Relaxed structures from a DFT study of these cases:
- a Ge dangling bond (backed by two Si and one Ge) with Sb in place of the Ge near the interface of SiO2 on relaxed Si0.5Ge0.5(001)
- a Ge dangling bond (backed by two Si and one Ge) near the interface of SiO2 on relaxed Si0.5Ge0.5(001)

They can include metastable forms and reference structures, such as a clean host or a free molecule. Learned potentials proposed many of the starting structures, and made any amorphous part.

A periodic cell (Ge46H3O72SbSi89, charge -2), relaxed in r2SCAN:
211
Lattice="11.1006 0 0 0 11.1006 0 0.0499 0.6202 30.3851" pbc="T T T"
O 10.42 5.543 0.117
O 10.948 0.368 0.328
O 5.361 9.182 0.416
O 3.521 10.968 0.443
Ge 1.683 7.332 0.522
Ge 6.635 1.163 0.555
Si 4.698 4.788 0.732
Si 0.959 1.473 0.818
Si 6.614 6.304 0.761
Si 9.926 10.283 0.841
Si 9.52 4.452 0.927
Si 5.846 8.305 1.731
Si 2.71 0.325 1.84
Ge 5.622 2.94 1.947
Si 2.857 5.738 1.899
Ge 0.099 8.579 1.959
Si 8.229 0.165 2.07
Ge 10.977 3.041 2.124
Si 8.194 5.654 2.342
Ge 4.12 1.59 3.315
Si 1.464 4.384 3.326
Ge 4.238 7.182 3.252
Si 6.982 9.736 3.318
Si 1.547 9.899 3.319
Ge 9.729 7.178 3.382
Ge 9.598 1.571 3.483
Si 6.945 4.167 3.573
Ge 0.043 0.117 4.709
Si 2.783 2.999 4.719
Ge 0.039 5.713 4.737
Si 2.863 8.539 4.706
Ge 5.533 11.171 4.653
Ge 5.512 5.666 4.751
Si 8.367 8.524 4.783
Si 8.327 2.919 4.938
Ge 1.436 1.566 6.111
Ge 1.474 7.132 6.108
Ge 6.994 7.072 6.125
Si 4.155 9.881 6.13
Si 9.723 9.884 6.148
Ge 6.937 1.452 6.168
Si 4.101 4.333 6.157
Si 9.729 4.346 6.173
Ge 0.035 2.976 7.522
Ge 5.547 2.956 7.504
Si 2.764 5.687 7.511
Si 8.349 5.675 7.519
Ge 0.039 8.528 7.514
Ge 5.578 8.531 7.494
Si 2.79 11.232 7.487
Si 8.349 11.204 7.527
Ge 4.129 1.545 8.905
Ge 9.699 1.545 8.896
Si 1.44 4.328 8.911
Si 6.999 4.303 8.892
Ge 4.142 7.106 8.878
Ge 9.697 7.099 8.901
Si 1.455 9.883 8.906
Si 6.991 9.867 8.906
Ge 5.561 5.669 10.242
Si 2.796 2.988 10.271
Si 8.357 2.961 10.265
Ge 11.102 5.657 10.279
Si 2.805 8.519 10.271
Si 8.328 8.513 10.262
Ge 0.035 11.234 10.285
Ge 5.586 11.236 10.273
Ge 6.971 7.088 11.65
Si 4.171 9.874 11.647
Si 9.687 9.861 11.627
Ge 1.46 1.581 11.68
Ge 7.011 1.568 11.68
Si 4.15 4.333 11.653
Si 9.689 4.299 11.678
Ge 1.445 7.066 11.652
Ge 5.61 3.054 13.039
Si 8.31 5.656 13.009
Ge 11.074 8.473 12.971
Si 2.845 11.249 13.003
Si 8.369 11.218 13.027
Ge 0.04 3.001 13.091
Si 2.783 5.63 13.053
Ge 5.548 8.504 13.055
Si 1.392 9.878 14.248
Ge 4.253 1.586 14.404
Ge 9.698 1.562 14.439
Ge 9.697 6.997 14.398
Ge 4.075 7.087 14.444
Si 7.028 9.836 14.4
Si 1.473 4.315 14.542
Si 6.941 4.449 14.506
Si 2.626 8.523 15.706
Ge 0.086 11.215 15.75
Si 8.314 3.018 15.777
Si 8.387 8.462 15.758
Ge 5.711 11.237 15.786
Si 2.826 2.873 15.889
Ge 0.074 5.747 15.931
Ge 5.513 5.836 15.945
Ge 3.745 10.259 16.848
Si 10.2 9.404 16.934
Si 2.007 0.853 16.962
Si 7.123 1.546 17.128
Si 0.844 7.758 17.078
Si 4.223 4.264 17.234
Si 6.965 7.298 17.247
Sb 10.106 3.839 17.483
O 8.337 0.912 18.085
O 7.654 6.182 18.216
O 6.388 8.429 18.32
H 3.936 9.871 18.31
Si 5.505 2.645 18.385
O 3.294 5.062 18.396
O 9.809 9.839 18.492
O 1.833 0.746 18.636
O 1.069 7.666 18.741
O 4.337 1.577 18.842
Si 8.82 5.457 19.057
Si 8.91 10.986 19.185
Si 2.891 1.552 19.555
Si 2.371 4.577 19.633
O 0.896 5.212 19.58
O 9.842 6.616 19.599
O 2.212 2.999 19.665
O 6.199 3.123 19.785
Si 0.339 6.712 19.82
Si 6.563 9.069 19.791
O 7.607 10.294 19.867
O 9.842 0.656 20.296
O 5.12 9.6 20.346
O 8.117 4.807 20.387
Si 6.684 4.216 20.848
O 5.554 5.373 20.924
O 7.07 7.944 20.869
O 3.162 1.012 21.047
O 2.975 4.983 21.074
O 3.881 7.407 21.113
O 0.656 7.177 21.338
Si 4.185 5.891 21.585
Si 4.324 8.892 21.572
Si 10.41 11.392 21.772
O 3.031 9.72 22.048
O 9.904 9.881 22.016
O 0.911 11.386 22.038
Si 2.512 11.25 22.23
O 6.827 3.467 22.268
Si 6.839 7.932 22.471
O 5.423 8.691 22.773
O 9.763 1.28 22.868
Si 0.528 6.912 22.92
O 6.838 6.424 23.036
O 4.198 5.788 23.203
O 10.99 5.471 23.277
O 8.007 8.656 23.274
Si 9.532 9.106 23.369
O 1.958 7.054 23.644
O 10.624 7.965 23.598
O 3.046 0.646 23.678
Si 6.511 3.044 23.788
O 5.11 2.261 23.917
Si 9.234 1.973 24.222
O 9.723 3.486 24.194
O 7.622 1.975 24.268
Si 3.198 6.322 24.363
Si 10.077 5 24.528
Si 7.135 5.909 24.546
Si 4.005 1.416 24.738
O 6.543 4.403 24.689
O 8.736 5.88 24.711
O 9.552 10.04 24.651
O 2.733 5.06 25.24
O 3.929 7.4 25.311
O 3.09 2.484 25.522
O 9.78 1.282 25.581
O 6.499 6.965 25.603
O 4.686 11.53 25.841
O 10.886 5.098 25.913
Si 10.13 10.836 25.892
O 0.635 10.646 26.012
Si 3.15 3.901 26.278
Si 5.17 7.571 26.337
O 5.246 9.134 26.764
O 4.595 4.184 26.936
Si 4.49 10.532 27.125
O 9.458 10.252 27.241
O 2.895 10.293 27.287
Si 1.425 10.915 27.411
O 2.139 3.867 27.508
Si 10.609 5.045 27.503
O 1.359 1.395 27.674
O 4.946 6.688 27.67
O 9.102 5.55 27.824
O 10.798 3.519 28.059
Si 5.152 5.137 28.122
O 6.705 4.712 28.246
O 0.575 6.051 28.197
Si 1.169 2.863 28.298
O 5.001 11.141 28.547
Si 10.15 9.699 28.603
O 0.613 10.172 28.591
O 10.211 8.101 28.737
Si 7.972 5.394 28.976
Si 0.171 7.051 29.421
O 4.409 4.955 29.541
O 7.436 6.79 29.642
H 7.396 2.28 29.686
O 1.576 2.827 29.846
O 9.324 10.317 29.832
O 8.58 4.432 30.143
Si 5.045 11.264 30.202
H 2.753 8.94 30.344

A periodic cell (Ge46H3O72SbSi89, charge -1, net moment 1 μB), relaxed in r2SCAN:
211
Lattice="11.1006 0 0 0 11.1006 0 0.0499 0.6202 30.3851" pbc="T T T"
O 10.432 5.541 0.119
O 10.955 0.366 0.328
O 5.37 9.185 0.413
O 3.53 10.966 0.447
Ge 6.641 1.163 0.541
Ge 1.685 7.328 0.503
Si 4.7 4.785 0.718
Si 0.964 1.475 0.809
Si 6.619 6.304 0.75
Si 9.931 10.281 0.827
Si 9.524 4.451 0.916
Si 5.852 8.305 1.722
Si 2.713 0.326 1.834
Ge 5.627 2.935 1.935
Si 2.857 5.741 1.891
Ge 0.106 8.573 1.946
Si 8.234 0.165 2.062
Ge 10.979 3.04 2.116
Si 8.198 5.652 2.333
Ge 4.239 7.185 3.242
Ge 4.126 1.589 3.306
Si 1.463 4.384 3.318
Si 6.983 9.739 3.311
Si 1.544 9.899 3.312
Ge 9.734 7.176 3.368
Ge 9.602 1.573 3.473
Si 6.944 4.167 3.563
Ge 0.043 0.122 4.705
Si 2.787 2.996 4.716
Ge 0.04 5.716 4.731
Ge 5.514 5.673 4.746
Si 2.864 8.535 4.704
Ge 5.536 11.175 4.652
Si 8.372 8.524 4.776
Si 8.33 2.919 4.934
Ge 1.438 1.566 6.105
Ge 1.472 7.129 6.104
Ge 6.998 7.075 6.118
Si 4.161 9.88 6.126
Si 9.728 9.884 6.142
Ge 6.938 1.455 6.164
Si 4.11 4.334 6.151
Si 9.735 4.346 6.167
Ge 0.041 2.972 7.521
Ge 5.549 2.953 7.506
Si 2.769 5.691 7.514
Si 8.351 5.68 7.519
Ge 0.042 8.525 7.514
Ge 5.584 8.525 7.494
Si 2.793 11.236 7.49
Si 8.352 11.204 7.528
Ge 4.134 1.545 8.906
Ge 9.709 1.543 8.895
Si 1.439 4.329 8.913
Si 6.998 4.305 8.892
Ge 4.151 7.105 8.879
Ge 9.702 7.1 8.901
Si 1.455 9.884 8.906
Si 6.992 9.865 8.906
Si 2.798 2.982 10.278
Si 8.362 2.957 10.269
Ge 5.565 5.673 10.252
Ge 11.103 5.66 10.284
Si 2.808 8.514 10.276
Si 8.33 8.51 10.269
Ge 0.037 11.235 10.293
Ge 5.586 11.239 10.28
Si 9.689 9.86 11.633
Ge 1.458 1.583 11.689
Ge 7.012 1.569 11.683
Si 4.155 4.331 11.658
Si 9.696 4.298 11.682
Ge 1.444 7.066 11.655
Ge 6.97 7.092 11.659
Si 4.175 9.873 11.654
Ge 5.61 3.045 13.048
Si 8.315 5.658 13.02
Ge 11.076 8.47 12.981
Si 8.371 11.221 13.037
Si 2.849 11.252 13.018
Ge 0.038 2.997 13.104
Si 2.785 5.635 13.061
Ge 5.547 8.5 13.066
Si 1.393 9.877 14.259
Ge 4.258 1.58 14.414
Ge 9.703 6.995 14.406
Si 7.029 9.834 14.406
Ge 9.699 1.56 14.451
Si 1.47 4.317 14.549
Si 6.942 4.445 14.509
Ge 4.078 7.085 14.453
Si 2.628 8.52 15.714
Si 8.316 3.017 15.788
Si 8.388 8.457 15.765
Ge 0.084 11.213 15.761
Ge 5.71 11.231 15.798
Si 2.828 2.868 15.894
Ge 0.074 5.744 15.946
Ge 5.514 5.834 15.953
Si 10.197 9.402 16.944
Ge 3.745 10.254 16.858
Si 2.007 0.85 16.971
Si 7.123 1.545 17.138
Si 0.845 7.759 17.087
Si 4.223 4.263 17.244
Si 6.965 7.297 17.257
Sb 10.103 3.841 17.497
O 8.34 0.902 18.077
O 7.654 6.176 18.215
O 6.387 8.431 18.319
H 3.939 9.866 18.318
Si 5.506 2.643 18.401
O 3.285 5.065 18.389
O 9.803 9.833 18.498
O 1.835 0.742 18.639
O 1.071 7.671 18.744
O 4.334 1.576 18.847
Si 8.818 5.463 19.071
Si 8.906 10.983 19.192
Si 2.888 1.555 19.563
O 2.207 3.002 19.649
Si 2.365 4.58 19.632
O 0.891 5.216 19.571
O 9.842 6.626 19.595
O 6.208 3.126 19.789
Si 0.339 6.717 19.826
Si 6.555 9.069 19.795
O 7.596 10.298 19.864
O 9.838 0.658 20.294
O 5.11 9.599 20.341
O 8.116 4.813 20.397
Si 6.682 4.22 20.859
O 5.548 5.372 20.921
O 7.065 7.945 20.869
O 3.156 1.021 21.054
O 2.971 4.982 21.069
O 3.874 7.407 21.108
O 0.659 7.178 21.34
Si 4.18 5.892 21.585
Si 4.314 8.892 21.57
Si 10.403 11.391 21.773
O 3.021 9.722 22.04
O 9.901 9.877 22.008
O 0.904 11.392 22.038
Si 2.504 11.251 22.234
O 6.824 3.469 22.275
Si 6.832 7.935 22.473
O 5.415 8.693 22.769
O 9.746 1.274 22.864
Si 0.526 6.912 22.923
O 6.833 6.427 23.036
O 4.191 5.789 23.201
O 10.992 5.469 23.273
O 7.999 8.664 23.273
Si 9.527 9.106 23.364
O 1.955 7.06 23.648
O 10.613 7.96 23.594
O 3.041 0.643 23.68
Si 6.505 3.045 23.795
O 5.102 2.266 23.918
Si 9.226 1.972 24.22
O 9.717 3.484 24.18
O 7.614 1.976 24.277
Si 3.195 6.326 24.363
Si 10.075 4.995 24.519
Si 7.134 5.91 24.545
O 9.557 10.044 24.642
Si 3.998 1.417 24.737
O 6.538 4.406 24.693
O 8.736 5.878 24.707
O 2.73 5.063 25.24
O 3.93 7.402 25.31
O 3.081 2.482 25.522
O 9.78 1.284 25.578
O 6.503 6.968 25.605
O 4.682 11.532 25.842
O 10.884 5.085 25.906
Si 10.132 10.839 25.884
O 0.637 10.65 26.013
Si 3.146 3.901 26.273
Si 5.173 7.574 26.334
O 5.247 9.135 26.766
O 4.592 4.181 26.932
Si 4.489 10.532 27.121
O 9.456 10.251 27.233
O 2.896 10.293 27.295
Si 1.425 10.913 27.411
O 2.138 3.869 27.507
Si 10.608 5.039 27.493
O 1.36 1.392 27.685
O 4.948 6.689 27.669
O 9.103 5.549 27.819
O 10.798 3.52 28.066
Si 5.149 5.136 28.111
O 6.701 4.707 28.249
O 0.571 6.053 28.186
Si 1.171 2.864 28.295
O 5.003 11.144 28.544
Si 10.147 9.698 28.592
O 0.61 10.166 28.59
O 10.201 8.101 28.742
Si 7.972 5.392 28.966
Si 0.166 7.049 29.407
O 4.406 4.957 29.535
O 7.44 6.79 29.637
H 7.408 2.289 29.681
O 1.581 2.834 29.846
O 9.322 10.321 29.824
O 8.58 4.433 30.14
Si 5.049 11.264 30.192
H 2.761 8.942 30.348

A periodic cell (Ge46H3O72SbSi89), relaxed in r2SCAN:
211
Lattice="11.1006 0 0 0 11.1006 0 0.0499 0.6202 30.3851" pbc="T T T"
O 10.433 5.556 0.119
O 10.956 0.371 0.327
O 5.375 9.192 0.409
Ge 6.644 1.167 0.528
Ge 1.685 7.332 0.482
O 3.535 10.967 0.451
Si 4.7 4.788 0.705
Si 6.62 6.307 0.737
Si 0.967 1.48 0.799
Si 9.932 10.284 0.814
Si 9.527 4.459 0.903
Si 5.857 8.309 1.71
Si 2.713 0.332 1.827
Ge 5.632 2.939 1.921
Si 2.855 5.749 1.877
Ge 0.11 8.575 1.931
Si 8.236 0.171 2.051
Ge 10.982 3.048 2.103
Si 8.199 5.656 2.323
Ge 4.238 7.191 3.229
Ge 4.13 1.597 3.294
Si 1.462 4.391 3.307
Si 6.984 9.748 3.302
Si 1.538 9.905 3.304
Ge 9.736 7.183 3.352
Ge 9.604 1.582 3.457
Si 6.94 4.175 3.551
Ge 5.537 11.186 4.645
Ge 0.042 0.134 4.697
Si 2.792 3.001 4.71
Ge 0.04 5.724 4.719
Ge 5.515 5.686 4.737
Si 2.864 8.54 4.699
Si 8.375 8.531 4.767
Si 8.332 2.927 4.926
Ge 1.438 1.571 6.095
Si 4.12 4.342 6.143
Ge 1.469 7.133 6.094
Ge 6.999 7.084 6.107
Si 4.168 9.886 6.119
Si 9.734 9.892 6.132
Ge 6.938 1.464 6.155
Si 9.743 4.354 6.157
Ge 0.047 2.975 7.52
Ge 5.553 2.956 7.506
Si 2.772 5.702 7.516
Si 8.353 5.692 7.518
Ge 0.046 8.529 7.512
Ge 5.59 8.528 7.493
Si 2.797 11.247 7.492
Si 8.354 11.213 7.528
Ge 9.717 1.548 8.892
Ge 4.141 1.553 8.906
Si 1.435 4.338 8.913
Si 6.995 4.314 8.892
Ge 4.16 7.111 8.877
Ge 9.708 7.108 8.899
Si 1.453 9.892 8.906
Si 6.992 9.872 8.907
Si 2.801 2.983 10.288
Si 8.366 2.959 10.276
Ge 5.569 5.687 10.263
Ge 11.105 5.673 10.292
Si 2.812 8.515 10.283
Si 8.332 8.514 10.279
Ge 0.038 11.247 10.303
Ge 5.587 11.25 10.29
Si 9.694 9.868 11.643
Ge 1.455 1.593 11.7
Ge 7.013 1.577 11.691
Si 4.163 4.338 11.665
Si 9.703 4.304 11.689
Ge 1.445 7.074 11.663
Ge 6.969 7.103 11.671
Si 4.179 9.879 11.663
Si 8.317 5.667 13.034
Ge 11.08 8.475 12.997
Si 2.851 11.263 13.034
Ge 0.037 3.001 13.121
Ge 5.611 3.045 13.064
Si 2.787 5.647 13.074
Ge 5.546 8.505 13.082
Si 8.373 11.231 13.052
Si 1.396 9.885 14.274
Ge 4.261 1.583 14.429
Ge 9.707 6.999 14.418
Si 7.03 9.84 14.418
Ge 9.699 1.567 14.468
Si 6.943 4.45 14.521
Ge 4.081 7.09 14.469
Si 1.47 4.325 14.56
Si 2.633 8.525 15.729
Si 8.32 3.025 15.804
Si 8.389 8.459 15.775
Ge 0.083 11.218 15.776
Ge 5.71 11.236 15.812
Si 2.829 2.871 15.904
Ge 0.075 5.75 15.962
Ge 5.515 5.839 15.968
Ge 3.747 10.259 16.873
Si 2.007 0.855 16.982
Si 10.195 9.406 16.956
Si 0.847 7.767 17.099
Si 7.125 1.552 17.151
Si 4.222 4.268 17.26
Si 6.967 7.301 17.272
Sb 10.107 3.847 17.515
O 8.347 0.901 18.071
O 7.656 6.171 18.215
O 6.391 8.437 18.325
H 3.946 9.873 18.332
Si 5.506 2.646 18.418
O 3.279 5.074 18.39
O 9.798 9.832 18.505
O 1.834 0.748 18.644
O 1.072 7.679 18.749
O 4.33 1.582 18.851
Si 8.818 5.472 19.087
Si 8.906 10.989 19.2
Si 2.884 1.562 19.574
O 2.203 3.01 19.643
Si 2.362 4.589 19.64
O 0.888 5.227 19.573
O 9.842 6.638 19.594
O 6.219 3.13 19.794
Si 0.339 6.728 19.836
Si 6.555 9.077 19.805
O 7.589 10.312 19.862
O 9.841 0.667 20.291
O 5.107 9.602 20.343
O 8.117 4.821 20.408
Si 6.683 4.226 20.872
O 5.546 5.375 20.92
O 7.071 7.954 20.874
O 3.151 1.029 21.06
O 2.972 4.987 21.073
O 3.876 7.411 21.11
O 0.659 7.194 21.344
Si 4.181 5.897 21.591
Si 4.313 8.896 21.576
Si 10.401 11.398 21.774
O 3.021 9.727 22.041
O 9.886 9.887 22.003
O 0.902 11.389 22.037
Si 2.501 11.254 22.24
O 6.823 3.472 22.283
Si 6.835 7.939 22.481
O 5.417 8.697 22.771
O 9.747 1.288 22.859
Si 0.53 6.93 22.93
O 6.833 6.429 23.037
O 4.194 5.794 23.205
O 10.993 5.487 23.273
O 8.002 8.664 23.283
Si 9.526 9.119 23.366
O 1.961 7.074 23.647
O 10.622 7.984 23.599
O 3.038 0.648 23.683
Si 6.507 3.048 23.805
O 5.1 2.276 23.925
Si 9.226 1.984 24.215
O 9.699 3.502 24.159
O 7.614 1.974 24.281
Si 3.196 6.334 24.365
Si 10.072 5.005 24.513
Si 7.139 5.916 24.549
O 9.555 10.069 24.636
Si 3.995 1.424 24.738
O 6.549 4.41 24.701
O 8.741 5.897 24.711
O 2.723 5.072 25.239
O 3.932 7.407 25.315
O 3.074 2.487 25.523
O 9.796 1.308 25.573
O 6.505 6.973 25.608
O 4.677 11.538 25.843
O 10.883 5.072 25.901
Si 10.136 10.859 25.878
O 0.639 10.659 26.013
Si 3.141 3.908 26.267
Si 5.176 7.58 26.335
O 5.251 9.14 26.77
O 4.589 4.188 26.925
Si 4.489 10.536 27.116
O 9.456 10.271 27.227
O 2.897 10.291 27.302
Si 1.428 10.916 27.41
O 2.138 3.878 27.507
Si 10.608 5.035 27.486
O 1.368 1.393 27.695
O 4.953 6.696 27.673
O 9.103 5.547 27.815
O 10.799 3.521 28.073
Si 5.147 5.141 28.102
O 0.567 6.054 28.18
Si 1.175 2.868 28.292
O 6.696 4.706 28.253
O 5.004 11.152 28.541
Si 10.144 9.707 28.579
O 0.609 10.169 28.59
O 10.194 8.108 28.733
Si 7.97 5.393 28.956
Si 0.158 7.055 29.39
O 4.401 4.961 29.529
O 7.444 6.793 29.632
H 7.416 2.3 29.675
O 1.587 2.843 29.846
O 9.319 10.324 29.819
O 8.58 4.439 30.137
Si 5.05 11.269 30.182
H 2.766 8.953 30.351

A periodic cell (Ge46H3O72SbSi89, charge +2), relaxed in r2SCAN:
211
Lattice="11.1006 0 0 0 11.1006 0 0.0499 0.6202 30.3851" pbc="T T T"
O 10.427 5.559 0.13
O 10.937 0.346 0.343
O 5.371 9.172 0.409
Ge 6.624 1.154 0.521
Ge 1.671 7.333 0.469
O 3.52 10.939 0.484
Si 4.689 4.783 0.707
Si 6.621 6.289 0.738
Si 0.949 1.456 0.795
Si 9.906 10.262 0.813
Si 9.53 4.449 0.901
Si 5.852 8.299 1.713
Si 2.696 0.32 1.846
Ge 5.617 2.929 1.92
Si 2.839 5.749 1.872
Ge 0.095 8.561 1.932
Si 8.217 0.169 2.051
Ge 10.979 3.038 2.107
Si 8.198 5.644 2.328
Ge 4.22 7.191 3.221
Ge 4.115 1.599 3.295
Si 1.453 4.389 3.301
Ge 9.723 7.176 3.35
Si 6.973 9.745 3.3
Si 1.512 9.898 3.304
Ge 9.586 1.58 3.449
Si 6.925 4.169 3.543
Ge 5.525 11.187 4.648
Ge 0.028 0.134 4.703
Si 2.783 3.005 4.715
Ge 0.029 5.722 4.723
Ge 5.502 5.695 4.734
Si 2.851 8.539 4.703
Si 8.362 8.531 4.772
Si 8.315 2.927 4.929
Ge 1.426 1.576 6.09
Si 4.112 4.348 6.138
Ge 1.459 7.133 6.089
Ge 6.989 7.084 6.103
Si 4.156 9.889 6.112
Si 9.721 9.893 6.13
Ge 6.925 1.462 6.152
Si 9.726 4.355 6.151
Si 2.787 0.155 7.495
Ge 0.037 2.981 7.519
Ge 5.541 2.964 7.512
Si 2.767 5.711 7.523
Si 8.341 5.697 7.524
Ge 0.036 8.532 7.517
Ge 5.581 8.533 7.495
Si 8.343 11.216 7.535
Ge 4.134 1.555 8.906
Ge 9.706 1.559 8.884
Si 1.425 4.345 8.908
Si 6.982 4.319 8.892
Ge 4.154 7.123 8.874
Ge 9.703 7.112 8.898
Si 1.447 9.896 8.9
Si 6.979 9.877 8.905
Si 2.788 2.994 10.294
Si 8.359 2.967 10.278
Ge 5.555 5.697 10.271
Ge 11.106 5.686 10.302
Si 2.81 8.53 10.289
Si 8.323 8.518 10.282
Ge 0.03 11.26 10.299
Ge 5.579 11.258 10.3
Si 9.692 9.877 11.627
Ge 1.453 1.589 11.699
Ge 7.008 1.587 11.69
Si 4.145 4.35 11.667
Si 9.694 4.316 11.683
Ge 1.459 7.085 11.666
Ge 6.952 7.118 11.671
Si 4.169 9.894 11.669
Si 8.304 5.677 13.032
Ge 11.095 8.502 12.981
Si 8.37 11.234 13.044
Ge 0.03 3.02 13.121
Ge 5.595 3.057 13.052
Si 2.79 5.665 13.105
Ge 5.535 8.52 13.09
Si 2.848 11.278 13.056
Si 1.406 9.886 14.293
Ge 9.728 1.547 14.445
Ge 4.26 1.609 14.44
Ge 9.724 7.02 14.365
Si 7.02 9.86 14.412
Si 6.927 4.444 14.504
Ge 4.092 7.113 14.503
Si 1.46 4.324 14.568
Si 8.424 8.482 15.719
Si 8.319 3.012 15.758
Si 2.626 8.528 15.774
Ge 0.112 11.244 15.786
Ge 5.707 11.256 15.817
Si 2.839 2.905 15.924
Ge 5.527 5.835 16
Ge 11.123 5.764 15.963
Si 10.198 9.436 16.93
Ge 3.745 10.285 16.883
Si 2.031 0.891 17.015
Si 0.811 7.772 17.123
Si 7.093 1.591 17.153
Si 7.017 7.339 17.214
Si 4.153 4.347 17.317
Sb 9.92 3.995 17.454
O 8.255 0.919 18.141
O 6.408 8.549 18.2
Si 5.524 2.779 18.431
O 3.123 5.115 18.408
O 7.73 6.414 18.393
H 3.947 9.935 18.351
O 9.765 9.857 18.473
O 1.893 0.791 18.678
O 0.942 7.738 18.79
O 4.343 1.779 18.98
Si 8.918 11.016 19.21
Si 2.863 1.68 19.627
O 0.699 5.322 19.616
O 2.05 3.068 19.668
O 6.435 3.285 19.695
Si 2.174 4.654 19.654
Si 6.574 9.117 19.682
Si 8.232 6.499 19.904
O 7.66 10.25 19.945
Si 0.268 6.85 19.957
O 9.738 6.992 20
O 9.868 0.678 20.286
O 5.155 9.532 20.284
O 7.954 5.171 20.732
O 7.188 7.748 20.676
Si 6.593 4.282 20.937
O 5.365 5.331 20.893
O 3.164 1.151 21.112
O 2.782 5.057 21.093
O 3.821 7.426 21.11
O 0.765 7.277 21.424
Si 4.319 8.893 21.528
Si 4.036 5.898 21.603
Si 10.445 11.425 21.77
O 3.103 9.801 22.003
O 9.978 9.901 22.006
O 0.942 11.425 22.02
O 6.697 3.442 22.284
Si 2.534 11.312 22.252
Si 6.884 7.842 22.428
O 5.526 8.672 22.62
O 9.765 1.292 22.851
O 6.808 6.367 23.014
Si 0.574 6.974 23
O 8.114 8.563 23.068
O 4.145 5.786 23.205
O 11.013 5.529 23.278
Si 9.58 9.136 23.356
O 3.036 0.634 23.721
O 1.985 7.115 23.738
O 10.68 8.034 23.679
Si 6.481 3.033 23.832
O 5.088 2.261 23.981
O 9.726 3.505 24.138
Si 9.238 1.991 24.205
O 7.626 1.985 24.251
Si 3.206 6.328 24.418
Si 10.091 5.008 24.505
Si 7.149 5.898 24.558
O 9.416 10.063 24.632
O 6.549 4.404 24.715
O 8.749 5.897 24.665
Si 3.98 1.412 24.787
O 2.728 5.069 25.281
O 3.987 7.397 25.322
O 3.048 2.476 25.548
O 9.78 1.294 25.561
O 6.543 6.999 25.58
O 10.879 5.075 25.901
Si 10.072 10.835 25.869
O 4.671 11.523 25.872
O 0.575 10.604 25.984
Si 3.133 3.891 26.3
Si 5.217 7.576 26.354
O 5.255 9.132 26.798
O 4.588 4.159 26.942
Si 4.458 10.513 27.133
O 9.403 10.254 27.224
O 2.859 10.263 27.265
Si 1.385 10.886 27.371
O 2.127 3.86 27.534
Si 10.599 5.02 27.486
O 1.327 1.368 27.644
O 5.01 6.667 27.67
O 9.091 5.531 27.808
O 10.781 3.501 28.06
Si 5.158 5.111 28.113
O 0.554 6.038 28.187
Si 1.149 2.832 28.276
O 6.699 4.656 28.272
Si 10.109 9.692 28.57
O 0.572 10.158 28.568
O 4.947 11.134 28.561
O 10.167 8.093 28.727
Si 7.97 5.365 28.959
Si 0.14 7.05 29.384
O 4.394 4.96 29.532
O 7.435 6.765 29.633
H 7.393 2.294 29.671
O 1.565 2.787 29.83
O 9.295 10.306 29.819
O 8.59 4.42 30.141
Si 5.026 11.25 30.195
H 2.751 8.96 30.351
